Simulation summary

| crystal | symmetry | case | theory | remark | result |
|---|---|---|---|---|---|
| gas-phase dissociative electron attachment e⁻ + SiH2(NEtMe) → SiH2 + NEtMe⁻ | - | - | PBE0-D3(BJ)//ωB97X-D3(BJ) | not checked against measurements | thermodynamic threshold energy at 0 K 2.54 eV |
| Ru(dmbd)(CO)3 adsorbed on Ru(10-15) | - | dmbd: 2,3-dimethylbutadiene | rev-vdW-DF2 | - | d<sub>min</sub>(Ru_ads-Ru_surf) 2.65 angstrom; smallest bond length between C of the adsorbate and Ru of the surface 2.04 angstrom; smallest bond length between O of the adsorbate and Ru of the surface 2.14 angstrom; maximum Ru–C bond distance in the adsorbate 2.27 angstrom; r<sub>max</sub>(C–C), adsorbate-internal bonds 1.50 angstrom; maximum C–O bond distance in the adsorbate 1.32 angstrom |
| surface obtained from bare a-InGaZnO<sub>4</sub> by exchanging 6.0 O per nm² for 2 Cl apiece | - | removal of one surface atom as GaCl3(g), 1.16 nm² slab cell | rev-vdW-DF2//r2SCAN+rVV10 | not checked against measurements; a rebuilt layer, which a real surface needn't reach; an upper bound; one patch of a glass that a learned potential made | removal energy at the easiest site found, with any ligands taken from the surface 0.47 eV |
| gas-phase reaction AlEt3 → AlEt2 + Et | - | - | CCSD(T)//PBE0-D3(BJ) | not checked against measurements | bond dissociation enthalpy, ΔH_298 320.1 kJ mol⁻¹ |
| Si(111)-H surface | - | reaction BH3(g) + H* → BH2* + H2(g) (exchange with a surface group; the two bonds swap partners) at a surface Si atom, in-plane supercell area 1.15 nm² | RPBE//r2SCAN+rVV10 | not checked against measurements | pre-reaction adsorption energy, negative when bound -0.43 eV; reaction energy after desorption of the gaseous product, relative to the separated reactants 0.15 eV |
| amorphous SiO<sub>2</sub> with a surface OH density of 4.1 nm⁻² | - | etch step (*O)2SiCl2 + HCl(g) → (*O)SiCl3 + *OH (HCl breaking the Si-O back bond; once the site has reacted with 1 HCl), site: Si, initial bonds: O 1.60 Å, O 1.61 Å, Cl 2.03 Å, Cl 2.04 Å, bond broken: 1.61 Å, cell area: 1.45 nm² | transition-state theory on HSE06-D3(BJ)//r2SCAN+rVV10 | r2SCAN+rVV10 missed its lab check on barriers; one patch of a glass that a learned potential made; one site of one small amorphous model; the surface is metastable, as it has a lower form | common logarithm of the rate in s⁻¹ per empty site for crossing the barrier from the gas at 1 Torr and 25 °C -15.9; common logarithm of the rate in s⁻¹ per empty site for crossing the barrier from the gas at 1 Torr and 250 °C -8.2; common logarithm of the rate in s⁻¹ per empty site for crossing the barrier from the gas at 1 Torr and 600 °C -4.0; log10 of the rate constant in s⁻¹ for reaction from the adsorbed state at 25 °C -13.0; log10 of the rate constant in s⁻¹ for reaction from the adsorbed state at 250 °C -2.4; log10 of the rate constant in s⁻¹ for reaction from the adsorbed state at 600 °C 3.2 |
| Σ27 (552)[1-10] symmetric tilt grain boundary in CsCl-type RuAl | - | - | PBEsol + Landauer transport | the same calculation in r2SCAN missed its lab check on pure metals' clean boundaries; its magnetic state is unsure | Sharvin-corrected specific resistance 1.26 fΩ m²; 1 − T̄ (T̄ = mean electron transmission probability) 63.5 %; specific Landauer conductance (per unit area) 0.5029 ×10¹⁵ S/m² |
| Σ25 (710)[001] symmetric tilt grain boundary in bcc Ta | - | - | PBEsol + spin-orbit coupling + Landauer transport | the same calculation in r2SCAN missed its lab check | Sharvin-corrected specific resistance 0.436 fΩ m²; 1 − T̄ (T̄ = mean electron transmission probability) 44.1 %; specific Landauer conductance (per unit area) 1.011 ×10¹⁵ S/m² |
| baddeleyite-type hafnium oxide | - | Ti at an interstitial site (Ti<sub>i</sub>), net charge +4 e | r2SCAN meta-GGA | - | Bader effective charge of an individual O atom at a distance of 3.9 Å from the defect center -1.33 e; Bader effective charge of an individual O atom at a distance of 4.4 Å from the defect center -1.30 e |
| amorphous In-Ga-O with In:Ga = 1:2 | - | Ga atom (bonded to 4 O; 3.34 Å from the defect) at interstitial H (charge +1; as a hydroxyl; nearest metals Ga at 2.5 Å, Ga at 2.5 Å, Ga at 2.7 Å, Ga at 3.3 Å and Ga at 3.5 Å) | r2SCAN meta-GGA | such values missed their lab check; a learned potential made the glass | ⁷¹Ga QCC (C_Q) 29.1 MHz; quadrupolar asymmetry parameter η<sub>Q</sub> 0.71 |
| Al<sub>2</sub>O<sub>3</sub> film on a cation-terminated (001) In<sub>0.5</sub>Ga<sub>0.5</sub>As substrate | - | Al atom (bonded to 4 O at 1.85 to 1.92 Å; 2.0 Å from the defect's centre; 4.6 Å into the amorphous Al2O3 from the interface) at an O vacancy (charge 0; 4.5 Å into the amorphous Al2O3 from the interface) in a stack | r2SCAN ΔSCF on HSE06 geometries | atoms' shifts narrowly missed their lab check; one small model of the interface; the alloy is an ordered stand-in; the frozen core made Al's shifts 12% off in test molecules | defect-induced shift in the Al 2p binding energy of the same atom -0.56 eV |
| gas-phase dissociation Si(OH)2(OEt)2 → Si(OH)(OEt)2 + OH | - | - | r2SCAN-D4//ωB97X-D3(BJ) | not checked against measurements | bond dissociation energy at 0 K 5.62 eV |
| zero-bias MIM junction of FE Hf<sub>0.5</sub>Zr<sub>0.5</sub>O<sub>2</sub>(001) (Pca2_1) with Rh(110) on both sides | - | 8 cation planes thick, ordered alloy, fcc Rh strained to fit the film, abrupt single-domain model, polarization counted from cubic fluorite, polarized from bottom to top, with one O vacancy in the outermost layer at the top interface, one per 79 Å², neutral cell, planes counted from the interface that the polarization points away from | r2SCAN+rVV10 | not checked against measurements | plane-resolved DOS at E = E<sub>F</sub> in cation plane no. 1 0.047 per eV per cation; plane-resolved DOS at E = E<sub>F</sub> in cation plane no. 2 0.0042 per eV per cation; plane-resolved DOS at E = E<sub>F</sub> in cation plane no. 3 0.00022 per eV per cation; plane-resolved DOS at E = E<sub>F</sub> in cation plane no. 4 1.7e-05 per eV per cation; plane-resolved DOS at E = E<sub>F</sub> in cation plane no. 5 4e-05 per eV per cation; plane-resolved DOS at E = E<sub>F</sub> in cation plane no. 6 0.00044 per eV per cation |
| OH adsorbed on bare hexagonal La2O3(0001) | - | coverage 0.83 per nm², intact | rev-vdW-DF2//r2SCAN+rVV10 | not checked against measurements | adsorption energy (negative if bound) -1.69 eV |
| NiAl | Pm-3m | in shear on (112) along [-1-11], other stresses relaxed | r2SCAN meta-GGA | this method missed its lab check | theoretical strength in shear τ<sub>th</sub> (first local maximum of the Cauchy stress) 8.38 GPa; theoretical shear strength normalised by the shear modulus 0.153 |
| a-InGaZnO (In:Ga:Zn = 2:3:1) | - | Ga atom (bonded to 4 O at 1.89 Å), pristine, quenched model 1 | LAK on r2SCAN geometries | such values missed their lab check; a learned potential made the glass | ⁷¹Ga QCC (C_Q) -20.9 MHz |
| the reaction SiHBr* → SiH* + Br* on Si-terminated TiSi(210) (axes b < c < a) | - | - | harmonic transition-state theory on rev-vdW-DF2 | this method missed its lab check on barriers | decadic logarithm of the forward rate coefficient in s⁻¹ at 200 °C 11.1; decadic logarithm of the forward rate coefficient in s⁻¹ at 300 °C 11.4; decadic logarithm of the forward rate coefficient in s⁻¹ at 400 °C 11.6; log₁₀(k_−1/s⁻¹), reverse step, per site with θ = 1 for each reacting adsorbate, T = 300 °C 11.5 |
| isolated Cu⁰–Re⁰ atom pair | - | lowest-energy state found, separate α and β spatial orbitals | scalar-relativistic r2SCAN | - | net unpaired electron count at an internuclear distance of 0.35 Å 0.00; net unpaired electron count at an internuclear distance of 0.4 Å 0.00; net unpaired electron count at an internuclear distance of 0.45 Å 0.00; net unpaired electron count at an internuclear distance of 0.5 Å 0.00; net unpaired electron count at an internuclear distance of 0.7 Å 2; net unpaired electron count at an internuclear distance of 0.8 Å 2 |
| reactant complex of the gas-phase reaction HfCpCl3 + SiF(OH)(OSiH3)2 → Hf(OSiF(OSiH3)2)CpCl2 + HCl | - | singlet; second reactant: a molecular model of a silanol beside a fluoride; surface modeled: silica | ωB97X-D3(BJ) | - | S − S(separated reactants) at 298 K and 1 bar -233.1 J/(mol K); Hirshfeld charge of the first reactant fragment -0.04 e |
| Mo(110) surface with a 1/2 ML (2×1) oxygen overlayer in threefold sites | - | surface Mo atom (bonded to O and 10 Mo, and to O of the adsorbate; 1.1 Å below the adsorbate-free surface's top heavy atom) beside intact adsorbed SiMe3(OMe), surface coverage 0.89 nm⁻² | RPBE ΔSCF on r2SCAN+rVV10 geometries | its lab check passed, but had no case like this; at best metastable, as a reacted form is lower | Mo 3d5/2 BE (vs. E<sub>F</sub>, one-point calibration to experiment) 228.14 eV; Mo 3d5/2 BE shift from the substrate signal 0.24 eV |
| organosilica glass (SiCOH) with Si:CH3 = 3:2 (model composition Si<sub>27</sub>C<sub>18</sub>O<sub>45</sub>H<sub>54</sub>) | - | one H2O molecule, at one supercell's bottleneck, with a closest H–O contact of 2.07 Å and its centre 1.61 Å from the nearest atom of the empty host | PBE0-D3(BJ) on r2SCAN+rVV10 geometries | not checked against measurements; the glass is a bond-switching model; a lower path may be missing | permeation barrier (highest point on the lowest-barrier path through the glass, relative to the free gas) -0.07 eV; E<sub>a</sub> for diffusion (highest transition state on the easiest route through the glass vs. the most stable site) 0.32 eV |
| gaseous LaI3 | - | name: lanthanum triiodide | ωB97M-V//ωB97X-D3(BJ) | - | La 5d contribution to the orbital occupied by the extra electron at the optimized anion geometry 62 %; La 6s contribution to the orbital occupied by the extra electron at the optimized anion geometry 33 %; residual weight of the relaxed anion's extra-electron orbital after projecting out the occupied free-atom shells 6 %; RMS radius of the excess-electron orbital in the relaxed anion 2.2 angstrom |
| an N vacancy near the interface of Si2N2O on Si(001) | - | 2.6 Å into the amorphous Si2N2O from interface 2, at a site bonded to 3 Si | r2SCAN meta-GGA | one site in one model; the defect moves or rebonds away from this site; a lower state of another sort isn't counted; the same calculation in HSE06 missed its lab check | trap energy E<sub>T</sub> − E<sub>V</sub> for the +1/0 transition, referenced to the Si valence band 0.58 eV |
| gaseous WF2(OH)⁺ | - | singlet, cation of: difluoro(hydroxo)tungsten | ωB97X-D3(BJ) | a ground state's spin is unsure | zero-point energy correction 0.466 eV; lowest harmonic vibrational frequency 126 cm^-1; highest normal-mode frequency (harmonic) 3784 cm^-1 |
| Mo((CH3)3CN)(N(CH3)2) adsorbed on Si-terminated hexagonal MoSi2(10-11) | - | - | RPBE//rev-vdW-DF2 | the same calculation in rev-vdW-DF2 missed its lab check | formation energy (reference phases: Mo(s), CH<sub>4</sub>(g), NH<sub>3</sub>(g), H<sub>2</sub>(g)) 6.62 eV |
| isolated Nb atom on unsupported graphene with a divacancy whose rim has 4 C sites occupied by O | - | - | RPBE on r2SCAN+rVV10 geometries | not checked against measurements; a trap on the path costs more to leave; leaving the opening costs more | out-of-plane migration barrier through the layer from the landing site 0.24 eV |
| HfAl<sub>2</sub>O<sub>5</sub> in the amorphous state | - | reaction Al-O + H2O → Al-OH + H-O of one molecule with one Al-O bond, single reaction site chosen for low E<sub>TS</sub> and low E<sub>product</sub>, 1.73 Å bond, first shell of attacked Al: 4 O, of leaving O: 3 Al, θ at O = 116° and 125° relative to the bond | r2SCAN on r2SCAN+rVV10 geometries | the same calculation in r2SCAN+rVV10 missed its lab check on reaction energies; a learned potential made the glass; other bonds change too; the search is unsure in glasses with a metal; the molecule falls apart with next to no barrier; the attacked bond doesn't fully break | reaction energy ΔE referenced to the isolated molecule and the bare glass, negative if favorable -0.65 eV |
| cubic iridium | No. 225 | hydrostatic tensile loading | r2SCAN meta-GGA | past the first instability in r2SCAN | deformation energy at mean linear strain ε<sub>m</sub> = 8% 704.2 meV atom⁻¹; deformation energy at mean linear strain ε<sub>m</sub> = 10% 1019.0 meV atom⁻¹; deformation energy at mean linear strain ε<sub>m</sub> = 12% 1360.5 meV atom⁻¹; deformation energy at mean linear strain ε<sub>m</sub> = 14% 1719.1 meV atom⁻¹; deformation energy at mean linear strain ε<sub>m</sub> = 16% 2086.7 meV atom⁻¹; deformation energy at mean linear strain ε<sub>m</sub> = 18% 2457.4 meV atom⁻¹ |
| the gas-phase ligand exchange TaI5 + Si2H6 → TaHI4 + SiH3SiH2I | - | - | PW6B95-D3(BJ)//ωB97X-D3(BJ) | not checked against measurements | ΔH‡(298 K) relative to separated reactants on the singlet surface 46.9 kJ mol⁻¹ |
| gaseous Ni(MeCp)(allyl)⁺ | - | doublet, rearranged, cation of: (allyl)(methylcyclopentadienyl)nickel | ωB97X-D3(BJ) | - | stockholder (Hirshfeld) charge on Ni 0.30 e; integrated spin density on the Ni atom (Hirshfeld partitioning) 0.93 |
| 4H-silicon carbide | - | pair made of substitutional F on the C site and substitutional B on the C site (F<sub>C</sub>–B<sub>C</sub>), ground-state structure at each charge state q | HSE06 hybrid DFT | its two charges lie on unlike sites or axes; not checked against measurements | defect level E(+2/0) − E<sub>v</sub>, hydrostatic strain with ΔV/V₀ = -1.5% 1.448 eV; defect level E(+2/0) − E<sub>v</sub>, hydrostatic strain with ΔV/V₀ = +1.5% 1.457 eV; defect level E(+2/0) − E<sub>v</sub>, (001) biaxial strain of -2% 1.233 eV; defect level E(+2/0) − E<sub>v</sub>, (001) biaxial strain of +2% 1.463 eV; CTL (+2/0) from the valence band edge at -1% strain, [100] uniaxial loading, most favourable orientation 1.289 eV; CTL (+2/0) from the valence band edge at +1% strain, [100] uniaxial loading, most favourable orientation 1.401 eV |
| elementary step H<sub>2</sub>O* → OH* + H* on the Si termination of CoSi<sub>2</sub>(111) at 10.8 nm⁻² O precoverage | - | slab cell with a surface area of 1.12 nm² | optB88-vdW//rev-vdW-DF2 | the same calculation in rev-vdW-DF2 missed its lab check on clean surfaces' barriers; the layer has a lower arrangement that the search missed; the barrier may be too high, as the path starts above the reactants' lowest state; the surface itself rearranges; counts from the reactant's rearranged layer; the top may be too high, as its layer is in a higher form than the reactant's; may include a further rebuilding of the surface | E<sub>TS</sub> relative to the gas-phase reactant 0.91 eV; transition-state energy relative to that on the clean surface, both referenced to the gas phase 0.83 eV |